DFT results

- CaAuAl (100) (P4/nmm), 15.0 Å thick layer: r2SCAN+SOC (remark: doubtful) density of states within about 0.2 eV of the Fermi level 0.529 states/eV per atom
- Mg2Zn2Al (P4/mbm), (100) surface, 16.5 Å film: DFT (r2SCAN) density of states within about 0.2 eV of the Fermi level 0.398 states/eV per atom
- SrPdAl3 (100) (I4mm), 6.5 Å thick layer: DFT (PBEsol) (remark: doubtful) density of states within about 0.2 eV of the Fermi level 0.502 states/eV per atom
- Zr2Nb2Pd (I4/mmm): DFT (r2SCAN) density of states within about 0.2 eV of the Fermi level 0.901 states/eV per atom
- Mo3N2 (10-11) (R-3c), 8.3 Å thick layer: DFT (r2SCAN) density of states within about 0.2 eV of the Fermi level 0.640 states/eV per atom
- TaNb2Mo3 (Cmmm), (010) surface, 4.6 Å film: r2SCAN+rVV10 density of states within about 0.2 eV of the Fermi level 1.239 states/eV per atom
- LaAg2Al2 (100) (P4/nmm), 13.2 Å thick layer: DFT (PBEsol) density of states within about 0.2 eV of the Fermi level 0.723 states/eV per atom
- WPd4 (001) (I4/m), 3.8 Å thick layer: WC density of states within about 0.2 eV of the Fermi level 1.089 states/eV per atom
- CaIr2B2 (Fddd), (010) surface, 4.6 Å film: DFT (r2SCAN) (remark: doubtful) density of states within about 0.2 eV of the Fermi level 0.330 states/eV per atom
- Sc4Rh3Cu (110) (P4/mmm), 11.2 Å thick layer: DFT (r2SCAN) density of states within about 0.2 eV of the Fermi level 0.684 states/eV per atom
- IrCo (10-10) (P-3m1), 9.2 Å thick layer: HISS density of states within about 0.2 eV of the Fermi level 0.379 states/eV per atom, spin polarisation near the Fermi level 5.18 %, largest spin moment on one atom 2.283 μB
- Nb6Mn7 (10-11) (R-3m), 12.4 Å thick layer: DFT (r2SCAN) (remark: doubtful) density of states within about 0.2 eV of the Fermi level 0.926 states/eV per atom, spin polarisation near the Fermi level -3.06 %, largest spin moment on one atom 3.985 μB
- PdZn3 (111) (Pm-3m), 6.6 Å thick layer: DFT (PBEsol) (remark: doubtful) density of states within about 0.2 eV of the Fermi level 0.431 states/eV per atom
- RhCu5 (110) (P4/mmm), 7.3 Å thick layer: DFT (PBEsol) (remark: doubtful) density of states within about 0.2 eV of the Fermi level 0.841 states/eV per atom
- Zr2NbSi2 (100) (P4/mbm), 10.3 Å thick layer: HSEsol density of states within about 0.2 eV of the Fermi level 0.578 states/eV per atom
- Ti3WNi2 (P4/mmm): SOGGA density of states within about 0.2 eV of the Fermi level 1.170 states/eV per atom
- CrB-type NbB (Cmcm): DFT (PBEsol) density of states within about 0.2 eV of the Fermi level 0.246 states/eV per atom, mean Fermi velocity 5.668 10⁵ m/s
- NbIr, (101) film, about 9 Å thick, with Mn for the outermost Nb: hybrid DFT (HSE06) density of states within about 0.2 eV of the Fermi level 0.639 states/eV per atom, spin polarisation near the Fermi level -11.09 %, largest spin moment on one atom 4.335 μB
- TaNi4Ga (100) (C2/m), 4.2 Å thick layer: r2SCAN+rVV10 density of states within about 0.2 eV of the Fermi level 0.579 states/eV per atom
- AuAg2In (100) (I-4m2), 6.3 Å thick layer: DFT (PBEsol) density of states within about 0.2 eV of the Fermi level 0.314 states/eV per atom
- PtPd4Bi, slab model of the (010) surface, with a thickness of about 8 Å, orientation given in the ordered crystal's own axes: DFT (PBEsol) density of states within about 0.2 eV of the Fermi level 0.968 states/eV per atom
- NdCoGe2 (001) (Cmcm), 4.1 Å thick layer: PBEsol+SOC density of states within about 0.2 eV of the Fermi level 1.915 states/eV per atom, largest spin moment on one atom 3.121 μB, largest orbital moment on one atom, in size 2.301 μB
- Nb3WCN3 (P3m1), (11-20) surface, 4.4 Å film: r2SCAN+D3(BJ)-ATM density of states within about 0.2 eV of the Fermi level 0.729 states/eV per atom
- RbPdF6, slab model of the (11-20) surface, ~8 Å thick, indexed on the ordered crystal's axes, outermost F replaced by Cl: hybrid DFT (HSE06) (remark: doubtful: the average over energy may be far from the value at the Fermi level itself, and can even change the other way) density of states within about 0.2 eV of the Fermi level 0.637 states/eV per atom